Relaxed structures from a DFT study of Bi on Sc's site in ScAl7N8 (Cm)

They can include metastable forms and reference structures, such as a clean host or a free molecule. Learned potentials proposed many of the starting structures, and made any amorphous part.

A periodic cell (Al28BiN32Sc3, charge -3, net moment 1 μB), relaxed in HSE06:
64
Lattice="-5.0116 6.3218 5.4805 5.0116 6.3218 -5.4805 -5.0257 6.3218 -5.484" pbc="T T T"
Al -0.022 11.075 -8.255
N -0.646 9.482 -7.424
Al -2.522 9.475 -7.332
Al -2.454 12.641 -7.283
N -0.539 12.648 -7.272
Al -0.198 6.323 -5.467
N 1.798 6.328 -5.476
N -3.01 9.478 -5.464
Sc -0.041 9.512 -5.489
N 1.985 9.505 -5.539
N -2.957 12.632 -5.457
N -2.963 15.766 -5.47
Al -4.981 15.973 -5.476
Al -5.02 9.364 -5.45
Al -2.413 7.879 -4.557
N -5.588 10.97 -4.581
N -5.595 14.371 -4.576
Al 2.408 7.904 -4.538
Al -2.451 11.072 -4.522
N -0.57 11.159 -4.474
Al -2.441 14.19 -4.527
N -0.504 7.907 -4.421
N -5.872 8.153 -4.377
N -5.852 17.223 -4.391
N -3.089 4.727 -2.757
Al -5.035 7.901 -2.797
N -3.093 7.91 -2.75
Al -4.991 11.009 -2.816
N -3.113 11.007 -2.753
Al -4.994 14.294 -2.817
N -3.117 14.283 -2.762
Al 0.016 4.736 -2.668
N 1.89 4.763 -2.651
Al 0.01 7.905 -2.677
N 1.885 7.869 -2.653
Al 0.025 11.123 -2.65
N -0.854 12.658 -2.081
N -5.437 12.651 -2.029
Al -2.539 6.321 -1.867
N -0.662 6.319 -1.919
Al -7.512 9.478 -1.868
N -5.636 9.498 -1.938
Al -7.341 12.627 -1.939
N -0.553 3.137 -1.81
Al -2.464 3.158 -1.843
Al -2.464 9.481 -1.837
N -0.564 9.494 -1.816
Al -2.657 12.649 -1.833
Bi -9.559 12.535 -0.099
N -7.156 12.633 -0.086
Al -4.973 6.314 0.049
N -3.023 6.325 -0.001
Sc 0.002 6.346 -0.003
Sc -5.047 9.447 -0.012
N -3.015 9.474 -0.038
Al -2.443 4.691 0.887
Al -2.45 7.953 0.901
Al -7.394 11.047 0.918
Al -2.618 11.083 0.945
N -5.574 7.794 0.996
N -5.497 11.053 1.064
N -3.039 4.736 2.684
N -3.062 7.887 2.712
Al -5.007 7.847 2.795

A periodic cell (Al28BiN32Sc3, charge -4), relaxed in HSE06:
64
Lattice="-5.0116 6.3218 5.4805 5.0116 6.3218 -5.4805 -5.0257 6.3218 -5.484" pbc="T T T"
Al 0 11.093 -8.302
N -0.635 9.489 -7.434
Al -2.506 9.487 -7.345
Al -2.448 12.643 -7.281
N -0.535 12.643 -7.274
Al -0.194 6.322 -5.463
N 1.778 6.322 -5.481
Al -4.995 9.315 -5.463
N -2.97 9.505 -5.466
Sc -0.055 9.507 -5.499
N 1.971 9.494 -5.528
Sc -5.014 12.644 -5.475
N -2.945 12.643 -5.451
N -2.969 15.781 -5.466
Al -4.994 15.972 -5.463
N -5.595 10.936 -4.596
N -5.596 14.351 -4.596
Al -2.411 7.883 -4.546
Al 2.386 7.892 -4.539
Al -2.429 11.088 -4.509
N -0.55 11.157 -4.49
Al -2.429 14.198 -4.509
N -0.496 7.909 -4.404
N -5.893 8.128 -4.385
N -5.893 17.16 -4.386
Al -5.011 7.872 -2.821
Al -5.007 10.989 -2.83
N -3.139 10.987 -2.763
Al -5.007 14.297 -2.83
N -3.139 14.3 -2.763
N -3.063 4.718 -2.717
Al 0.007 4.73 -2.66
N -3.063 7.925 -2.717
Al 0.007 7.913 -2.66
N 1.879 4.774 -2.645
N 1.879 7.868 -2.645
Al 0.013 11.153 -2.645
N -0.931 12.643 -2.178
N -5.438 12.643 -2.065
N -5.646 9.476 -1.953
Al -2.529 6.321 -1.852
N -0.653 6.322 -1.904
Al -7.517 9.477 -1.865
Al -7.36 12.643 -1.939
Al -2.681 12.643 -1.855
Al -2.461 3.147 -1.827
N -0.553 3.129 -1.806
Al -2.461 9.496 -1.827
N -0.553 9.514 -1.806
N -7.103 12.644 -0.108
Al -4.969 6.321 0.049
N -3.02 6.322 0.007
Sc -5.067 9.458 -0.018
N -3.041 9.471 -0.048
Bi -9.468 12.642 -0.02
Al -2.451 4.679 0.89
Al -2.451 7.964 0.89
Al -7.424 11.082 0.934
Al -2.626 11.073 0.941
N -5.562 7.808 0.991
N -5.507 11.056 1.076
N -3.046 4.737 2.69
N -3.046 7.906 2.69
Al -4.999 7.812 2.835

A periodic cell (Al28BiN32Sc3, charge -2, net moment 2 μB), relaxed in HSE06:
64
Lattice="-5.0116 6.3218 5.4805 5.0116 6.3218 -5.4805 -5.0257 6.3218 -5.484" pbc="T T T"
Al -0.011 11.067 -8.263
N -0.645 9.48 -7.435
Al -2.522 9.474 -7.335
Al -2.452 12.643 -7.291
N -0.54 12.643 -7.288
Al -0.2 6.322 -5.469
N 1.817 6.321 -5.478
Al -5.016 9.401 -5.463
N -3.02 9.478 -5.465
Sc -0.02 9.515 -5.507
N 2.012 9.499 -5.517
N -2.967 12.643 -5.467
N -3.02 15.809 -5.465
Al -5.016 15.885 -5.463
N -5.608 10.953 -4.558
N -5.608 14.333 -4.558
Al -2.375 7.906 -4.535
Al 2.415 7.891 -4.548
Al -2.461 11.078 -4.532
N -0.581 11.159 -4.499
Al -2.461 14.208 -4.532
N -0.487 7.912 -4.431
N -5.808 8.071 -4.436
N -5.809 17.216 -4.436
Al -5.022 7.898 -2.783
Al -4.99 11.009 -2.801
N -3.109 11.008 -2.754
Al -4.99 14.277 -2.801
N -3.109 14.278 -2.754
N -3.083 4.727 -2.746
Al 0.029 4.739 -2.684
N 1.91 4.762 -2.671
N -3.083 7.916 -2.746
Al 0.029 7.904 -2.684
N 1.91 7.881 -2.671
Al 0 11.114 -2.702
N -0.825 12.643 -2.064
N -5.656 9.484 -1.954
N -5.449 12.643 -2.001
Al -2.531 6.321 -1.863
N -0.649 6.322 -1.926
Al -7.534 9.49 -1.855
Al -7.353 12.643 -1.915
N -0.545 3.143 -1.815
Al -2.455 3.159 -1.836
Al -2.454 9.483 -1.836
N -0.545 9.5 -1.815
Al -2.641 12.643 -1.836
N -7.206 12.643 -0.06
Al -4.985 6.322 0.034
N -3.033 6.321 0
Sc -0.008 6.321 -0.002
Sc -5.032 9.45 -0.026
N -3 9.466 -0.037
Bi -9.644 12.644 -0.016
Al -2.464 4.707 0.91
Al -2.464 7.936 0.91
Al -7.387 11.059 0.945
Al -2.597 11.074 0.933
N -5.593 7.806 0.982
N -5.499 11.053 1.05
N -3.072 4.758 2.72
N -3.072 7.885 2.72
Al -5.011 7.85 2.779

A periodic cell (Al28BiN32Sc3, charge +2), relaxed in DD-RSH-CAM with forces of up to 0.26 eV/Å left:
64
Lattice="-5.0116 6.3218 5.4805 5.0116 6.3218 -5.4805 -5.0257 6.3218 -5.484" pbc="T T T"
Al 0.038 11.048 -8.169
N -0.636 9.493 -7.432
Al -2.517 9.485 -7.329
Al -2.453 12.643 -7.302
N -0.53 12.643 -7.309
N -2.922 6.322 -5.479
Al 0.038 6.321 -5.454
N 1.992 6.322 -5.464
Al -4.972 9.53 -5.48
N -3.036 9.474 -5.466
Sc -0.018 9.49 -5.495
N 2.049 9.48 -5.48
N -2.969 12.643 -5.484
Al -4.972 15.757 -5.48
N -3.036 15.812 -5.466
N -0.572 7.81 -4.504
Al -2.43 7.935 -4.505
Al 2.476 7.924 -4.53
N -5.618 7.998 -4.498
N -5.609 10.961 -4.497
Al -2.473 11.088 -4.539
N -0.59 11.155 -4.49
Al -2.473 14.199 -4.539
N -5.609 14.326 -4.497
N -5.618 17.288 -4.497
Al 0.046 11.034 -2.767
N -3.08 4.729 -2.73
Al 0.028 4.772 -2.73
N 1.935 4.753 -2.722
Al -4.974 7.917 -2.689
N -3.08 7.914 -2.73
Al 0.028 7.871 -2.73
N 1.935 7.889 -2.721
Al -4.987 11.03 -2.743
N -3.08 11.047 -2.727
N -3.08 14.24 -2.727
Al -4.987 14.257 -2.743
N -5.647 9.471 -1.951
N -0.625 6.321 -1.926
Al -7.411 12.643 -1.888
Al -2.592 12.643 -1.851
N -0.637 12.643 -1.948
Al -2.439 3.156 -1.82
N -0.521 3.157 -1.821
Al -2.503 6.321 -1.837
Al -7.528 9.48 -1.849
Al -2.439 9.487 -1.82
N -0.521 9.486 -1.821
N -5.522 12.643 -1.822
Al -4.98 6.321 0.034
N -3.029 6.322 0.017
Sc -0.012 6.322 0.008
Sc -5.03 9.475 -0.014
N -2.963 9.485 0.001
Bi -10.008 12.643 -0.007
Al -2.465 4.725 0.937
Al -2.465 7.918 0.937
N -5.601 7.81 0.99
Al -7.442 11.03 0.975
Al -2.536 11.041 0.951
N -5.584 11.155 0.977
Al -4.965 7.93 2.713
N -3.074 4.76 2.763
N -3.074 7.882 2.763

A periodic cell (Al28BiN32Sc3, charge +1, net moment 1 μB), relaxed in DD-RSH-CAM with forces of up to 0.16 eV/Å left:
64
Lattice="-5.0116 6.3218 5.4805 5.0116 6.3218 -5.4805 -5.0257 6.3218 -5.484" pbc="T T T"
Al 0.024 11.035 -8.179
N -0.643 9.478 -7.417
Al -2.524 9.477 -7.322
Al -2.449 12.643 -7.3
N -0.531 12.643 -7.311
Al -2.524 15.81 -7.322
N -2.775 6.321 -5.47
N 1.983 6.321 -5.464
Al -4.99 9.513 -5.461
N -3.042 9.468 -5.46
Sc -0.005 9.484 -5.495
N 2.053 9.487 -5.483
N -2.964 12.643 -5.48
Al -4.99 15.773 -5.462
N -3.042 15.818 -5.46
Al 0.025 6.321 -5.447
N -0.545 7.822 -4.485
Al -2.41 7.922 -4.508
Al 2.489 7.926 -4.524
N -5.65 8.043 -4.457
N -5.613 10.975 -4.499
Al -2.472 11.08 -4.541
N -0.591 11.145 -4.515
Al -2.472 14.207 -4.541
N -5.613 14.311 -4.499
N -5.65 17.243 -4.457
Al 0.028 11.053 -2.775
N -3.082 4.729 -2.73
Al 0.033 4.765 -2.718
N 1.933 4.753 -2.707
Al -4.987 7.93 -2.698
N -3.082 7.914 -2.73
Al 0.033 7.878 -2.718
N 1.933 7.89 -2.708
Al -4.991 11.032 -2.746
N -3.092 11.036 -2.735
Al -4.991 14.254 -2.746
N -3.092 14.251 -2.735
N -0.7 12.643 -2.055
N -0.63 6.321 -1.925
N -5.655 9.487 -1.937
Al -7.4 12.643 -1.866
Al -2.592 12.643 -1.863
Al -2.441 3.157 -1.823
N -0.525 3.152 -1.819
Al -2.511 6.321 -1.84
Al -2.441 9.486 -1.823
N -0.525 9.491 -1.819
N -5.505 12.643 -1.833
Al -4.988 6.321 0.025
N -3.036 6.321 0.013
Sc -0.005 6.322 0.004
Sc -5.016 9.481 -0.015
N -2.958 9.478 -0.003
Bi -9.978 12.643 -0.042
Al -2.467 4.729 0.939
Al -2.468 7.914 0.939
N -5.602 7.819 0.965
Al -7.422 11.043 0.972
Al -2.523 11.039 0.956
N -5.556 11.143 0.995
Al -4.984 7.911 2.706
N -3.079 4.765 2.761
N -3.079 7.878 2.761

A periodic cell (Al28BiN32Sc3), relaxed in DD-RSH-CAM with forces of up to 0.20 eV/Å left:
64
Lattice="-5.0116 6.3218 5.4805 5.0116 6.3218 -5.4805 -5.0257 6.3218 -5.484" pbc="T T T"
Al 0.011 11.039 -8.211
N -0.636 9.474 -7.427
Al -2.518 9.469 -7.318
Al -2.435 12.644 -7.29
N -0.52 12.643 -7.305
N 1.885 6.321 -5.465
Al -5.006 9.477 -5.45
N -3.04 9.455 -5.457
Sc 0.017 9.509 -5.504
N 2.061 9.496 -5.49
Sc -5.028 12.643 -5.475
N -2.961 12.643 -5.471
Al -5.005 15.81 -5.45
N -3.039 15.831 -5.457
Al -0.18 6.322 -5.447
Al -2.342 7.912 -4.517
Al 2.451 7.897 -4.538
N -5.705 8.014 -4.469
N -5.605 10.964 -4.513
Al -2.466 11.072 -4.539
N -0.584 11.156 -4.511
Al -2.465 14.214 -4.539
N -5.605 14.323 -4.513
N -5.704 17.273 -4.469
N -0.473 7.902 -4.436
Al -4.966 11.023 -2.768
Al 0.01 11.081 -2.755
Al -4.966 14.264 -2.768
N -3.079 4.735 -2.747
Al 0.063 4.747 -2.689
N 1.951 4.754 -2.686
Al -5.001 7.925 -2.73
N -3.08 7.908 -2.747
Al 0.063 7.896 -2.689
N 1.951 7.889 -2.686
N -3.077 11.021 -2.74
N -3.077 14.266 -2.74
N -0.748 12.643 -2.008
N -0.622 6.321 -1.923
N -5.647 9.49 -1.947
Al -7.337 12.643 -1.868
N -5.445 12.643 -1.931
N -0.52 3.141 -1.806
Al -2.434 3.164 -1.827
Al -2.508 6.322 -1.85
Al -7.529 9.496 -1.838
Al -2.434 9.479 -1.827
N -0.519 9.502 -1.806
Al -2.622 12.643 -1.834
Al -4.977 6.321 0.026
N -3.024 6.322 0.012
Sc -4.994 9.456 -0.023
N -2.95 9.468 -0.009
Bi -9.872 12.643 -0.036
N -7.354 12.643 -0.008
Al -2.46 4.725 0.941
Al -2.46 7.918 0.942
Al -2.56 11.068 0.943
N -5.595 7.808 0.97
Al -7.353 11.053 0.963
N -5.484 11.063 1.044
Al -5.001 7.883 2.726
N -3.079 4.772 2.761
N -3.079 7.871 2.762

A periodic cell (Al28BiN32Sc3, charge -1, net moment 1 μB), relaxed in DD-RSH-CAM:
64
Lattice="-5.0116 6.3218 5.4805 5.0116 6.3218 -5.4805 -5.0257 6.3218 -5.484" pbc="T T T"
Al -0.02 11.05 -8.21
N -0.652 9.473 -7.42
Al -2.531 9.468 -7.32
Al -2.453 12.645 -7.291
N -0.539 12.647 -7.292
Al -0.203 6.324 -5.46
N 1.85 6.325 -5.475
N -3.044 9.462 -5.462
Sc -0.006 9.509 -5.495
N 2.033 9.501 -5.518
N -2.972 12.639 -5.471
N -3.018 15.804 -5.465
Al -5.006 15.875 -5.469
Al -5.029 9.432 -5.449
Al -2.384 7.902 -4.537
Al 2.448 7.898 -4.545
N -5.605 10.97 -4.543
Al -2.471 11.072 -4.539
N -0.59 11.158 -4.499
Al -2.467 14.205 -4.544
N -5.612 14.347 -4.539
N -0.503 7.901 -4.44
N -5.763 8.05 -4.444
N -5.759 17.269 -4.422
N -3.101 4.739 -2.769
Al -5.032 7.92 -2.764
N -3.102 7.906 -2.758
Al -4.981 11.02 -2.791
Al -4.985 14.277 -2.79
N -3.102 14.275 -2.756
Al 0.038 4.746 -2.688
N 1.92 4.755 -2.675
Al 0.033 7.896 -2.697
N 1.918 7.884 -2.681
N -3.095 11.022 -2.747
Al 0.01 11.093 -2.719
N -0.787 12.671 -2.052
N -5.453 12.648 -1.968
Al -2.529 6.325 -1.867
N -0.647 6.32 -1.93
Al -7.533 9.493 -1.854
N -5.653 9.498 -1.948
Al -7.338 12.629 -1.906
N -0.543 3.147 -1.817
Al -2.455 3.167 -1.844
Al -2.454 9.476 -1.84
N -0.553 9.488 -1.824
Al -2.641 12.653 -1.838
Bi -9.787 12.526 -0.125
Al -4.986 6.318 0.03
N -3.032 6.325 -0.002
Sc -0.013 6.335 -0.002
Sc -5.011 9.455 -0.03
N -2.971 9.475 -0.021
N -7.297 12.636 -0.04
Al -2.458 4.715 0.911
Al -2.464 7.93 0.925
Al -7.365 11.039 0.938
Al -2.585 11.08 0.946
N -5.598 7.808 0.965
N -5.497 11.059 1.043
N -3.067 4.76 2.717
Al -5.019 7.889 2.729
N -3.089 7.871 2.748

A periodic cell (Al28BiN32Sc3, charge -2), relaxed in DD-RSH-CAM:
64
Lattice="-5.0116 6.3218 5.4805 5.0116 6.3218 -5.4805 -5.0257 6.3218 -5.484" pbc="T T T"
Al -0.029 11.061 -8.208
N -0.654 9.476 -7.413
Al -2.532 9.467 -7.317
Al -2.455 12.645 -7.287
N -0.542 12.653 -7.276
Al -0.202 6.321 -5.466
N 1.832 6.332 -5.471
N -3.039 9.46 -5.462
Sc -0.031 9.507 -5.481
N 1.997 9.518 -5.545
N -2.962 12.629 -5.464
N -2.972 15.767 -5.468
Al -4.982 15.939 -5.494
Al -5.043 9.416 -5.434
Al -2.423 7.87 -4.558
N -5.588 11.002 -4.561
N -5.602 14.374 -4.553
Al 2.436 7.919 -4.538
Al -2.463 11.067 -4.528
N -0.583 11.158 -4.474
Al -2.449 14.19 -4.539
N -0.522 7.889 -4.441
N -5.846 8.172 -4.378
N -5.79 17.264 -4.386
N -3.106 4.739 -2.786
Al -5.048 7.928 -2.783
N -3.114 7.901 -2.763
Al -4.979 11.025 -2.802
Al -4.985 14.291 -2.803
N -3.105 14.277 -2.762
Al 0.03 4.742 -2.677
N 1.907 4.754 -2.66
Al 0.011 7.889 -2.7
N 1.89 7.874 -2.663
N -3.095 11.024 -2.744
Al 0.029 11.095 -2.665
N -0.796 12.686 -2.055
N -5.441 12.658 -1.993
Al -2.464 3.167 -1.852
Al -2.54 6.324 -1.874
N -0.662 6.313 -1.931
Al -7.512 9.483 -1.867
N -5.633 9.518 -1.925
Al -7.322 12.609 -1.932
N -0.551 3.147 -1.814
Al -2.463 9.47 -1.845
N -0.575 9.465 -1.835
Al -2.637 12.661 -1.828
Bi -9.699 12.42 -0.163
N -7.242 12.609 -0.068
Al -4.979 6.311 0.046
N -3.027 6.33 -0.006
Sc -0.002 6.36 -0.011
Sc -5.013 9.447 -0.015
N -2.977 9.48 -0.022
Al -2.442 4.705 0.891
Al -2.452 7.941 0.919
Al -7.354 11.017 0.919
N -5.584 7.796 0.981
Al -2.593 11.091 0.952
N -5.486 11.054 1.054
N -3.039 4.742 2.684
Al -5.018 7.886 2.749
N -3.082 7.867 2.747

A periodic cell (Al28BiN32Sc3, charge -3, net moment 1 μB), relaxed in DD-RSH-CAM:
64
Lattice="-5.0116 6.3218 5.4805 5.0116 6.3218 -5.4805 -5.0257 6.3218 -5.484" pbc="T T T"
Al -0.024 11.074 -8.256
N -0.646 9.482 -7.424
Al -2.522 9.475 -7.333
Al -2.456 12.642 -7.282
N -0.543 12.648 -7.273
Al -0.202 6.323 -5.462
N 1.8 6.329 -5.475
N -3.008 9.479 -5.464
Sc -0.04 9.512 -5.489
N 1.987 9.506 -5.539
N -2.958 12.633 -5.456
N -2.96 15.765 -5.469
Al -4.984 15.969 -5.476
Al -5.024 9.367 -5.448
Al -2.412 7.877 -4.557
N -5.589 10.971 -4.579
N -5.596 14.369 -4.574
Al 2.413 7.906 -4.537
Al -2.45 11.074 -4.521
N -0.571 11.16 -4.476
Al -2.44 14.19 -4.526
N -0.507 7.907 -4.421
N -5.87 8.156 -4.375
N -5.85 17.221 -4.391
N -3.09 4.727 -2.756
Al -5.036 7.903 -2.797
N -3.094 7.91 -2.75
Al -4.991 11.009 -2.815
N -3.114 11.008 -2.753
Al -4.994 14.293 -2.816
N -3.118 14.283 -2.761
Al 0.015 4.737 -2.672
N 1.889 4.763 -2.652
Al 0.009 7.904 -2.681
N 1.884 7.87 -2.653
Al 0.024 11.123 -2.652
N -0.853 12.657 -2.082
N -5.44 12.651 -2.03
Al -2.537 6.321 -1.868
N -0.661 6.319 -1.92
Al -7.511 9.478 -1.868
N -5.636 9.5 -1.937
Al -7.338 12.627 -1.937
N -0.555 3.138 -1.811
Al -2.463 3.158 -1.843
Al -2.464 9.481 -1.837
N -0.565 9.492 -1.818
Al -2.654 12.649 -1.834
Bi -9.565 12.529 -0.1
N -7.156 12.633 -0.087
Al -4.975 6.314 0.05
N -3.024 6.325 -0.003
Sc 0.002 6.345 -0.003
Sc -5.045 9.448 -0.011
N -3.013 9.474 -0.037
Al -2.442 4.691 0.888
Al -2.449 7.954 0.901
Al -7.393 11.049 0.918
Al -2.612 11.082 0.945
N -5.575 7.793 0.995
N -5.501 11.053 1.064
N -3.039 4.736 2.683
N -3.062 7.888 2.711
Al -5.008 7.846 2.794

A periodic cell (Al28BiN32Sc3, charge -4), relaxed in DD-RSH-CAM:
64
Lattice="-5.0116 6.3218 5.4805 5.0116 6.3218 -5.4805 -5.0257 6.3218 -5.484" pbc="T T T"
Al -0.002 11.091 -8.301
N -0.635 9.485 -7.432
Al -2.505 9.487 -7.346
Al -2.45 12.643 -7.281
N -0.54 12.643 -7.276
Al -0.199 6.322 -5.457
N 1.778 6.322 -5.48
Al -5 9.32 -5.462
N -2.968 9.506 -5.465
Sc -0.052 9.506 -5.498
N 1.974 9.493 -5.528
Sc -5.015 12.644 -5.476
N -2.948 12.643 -5.45
N -2.967 15.78 -5.465
Al -4.999 15.967 -5.462
N -5.596 10.938 -4.592
N -5.597 14.349 -4.592
Al -2.41 7.883 -4.546
Al 2.394 7.893 -4.539
Al -2.429 11.09 -4.509
N -0.552 11.157 -4.493
Al -2.429 14.197 -4.509
N -0.5 7.909 -4.403
N -5.889 8.13 -4.383
N -5.889 17.157 -4.384
Al -5.013 7.874 -2.82
Al -5.006 10.991 -2.829
N -3.139 10.988 -2.763
Al -5.006 14.296 -2.829
N -3.139 14.298 -2.763
N -3.063 4.718 -2.716
Al 0.007 4.73 -2.664
N -3.063 7.925 -2.716
Al 0.007 7.913 -2.664
N 1.878 4.773 -2.646
N 1.878 7.869 -2.646
Al 0.01 11.153 -2.65
N -0.929 12.643 -2.181
N -5.441 12.643 -2.066
N -5.646 9.48 -1.951
Al -2.528 6.321 -1.853
N -0.652 6.322 -1.906
Al -7.517 9.478 -1.865
Al -7.357 12.643 -1.937
Al -2.675 12.643 -1.855
Al -2.46 3.148 -1.827
N -0.554 3.129 -1.807
Al -2.461 9.495 -1.827
N -0.554 9.513 -1.808
N -7.103 12.644 -0.107
Al -4.972 6.321 0.048
N -3.021 6.322 0.005
Sc -5.065 9.459 -0.017
N -3.038 9.471 -0.047
Bi -9.468 12.642 -0.019
Al -2.45 4.679 0.891
Al -2.45 7.964 0.891
Al -7.422 11.082 0.934
Al -2.619 11.072 0.941
N -5.564 7.807 0.987
N -5.511 11.056 1.077
N -3.047 4.737 2.69
N -3.047 7.906 2.69
Al -5.002 7.812 2.831

A periodic cell (Al28BiN32Sc3, charge -2, net moment 2 μB), relaxed in DD-RSH-CAM:
64
Lattice="-5.0116 6.3218 5.4805 5.0116 6.3218 -5.4805 -5.0257 6.3218 -5.484" pbc="T T T"
Al -0.011 11.067 -8.263
N -0.644 9.48 -7.434
Al -2.521 9.474 -7.336
Al -2.454 12.643 -7.29
N -0.543 12.643 -7.288
Al -0.205 6.322 -5.466
N 1.819 6.321 -5.477
Al -5.018 9.402 -5.462
N -3.018 9.478 -5.465
Sc -0.019 9.515 -5.506
N 2.014 9.499 -5.517
N -2.967 12.643 -5.466
N -3.018 15.808 -5.465
Al -5.018 15.884 -5.462
N -5.608 10.952 -4.557
N -5.608 14.334 -4.557
Al -2.374 7.904 -4.536
Al 2.418 7.892 -4.547
Al -2.46 11.079 -4.531
N -0.581 11.159 -4.498
Al -2.46 14.207 -4.531
N -0.49 7.912 -4.43
N -5.807 8.072 -4.435
N -5.808 17.215 -4.435
Al -5.023 7.898 -2.783
Al -4.991 11.009 -2.801
N -3.111 11.009 -2.754
Al -4.991 14.277 -2.801
N -3.11 14.278 -2.754
N -3.084 4.727 -2.746
Al 0.029 4.74 -2.687
N 1.908 4.762 -2.672
N -3.084 7.916 -2.746
Al 0.029 7.903 -2.687
N 1.908 7.881 -2.672
Al 0 11.115 -2.702
N -0.825 12.643 -2.065
N -5.656 9.485 -1.953
N -5.452 12.643 -2.002
Al -2.529 6.321 -1.864
N -0.648 6.322 -1.926
Al -7.533 9.49 -1.855
Al -7.351 12.643 -1.913
N -0.547 3.144 -1.816
Al -2.454 3.16 -1.836
Al -2.454 9.483 -1.837
N -0.547 9.499 -1.816
Al -2.639 12.643 -1.837
N -7.205 12.644 -0.06
Al -4.987 6.322 0.036
N -3.033 6.321 -0.001
Sc -0.007 6.321 -0.002
Sc -5.031 9.45 -0.025
N -2.998 9.466 -0.037
Bi -9.653 12.644 -0.015
Al -2.462 4.706 0.91
Al -2.462 7.937 0.91
Al -7.386 11.062 0.944
Al -2.594 11.072 0.933
N -5.593 7.806 0.983
N -5.502 11.053 1.05
N -3.071 4.757 2.719
N -3.071 7.886 2.719
Al -5.011 7.85 2.778
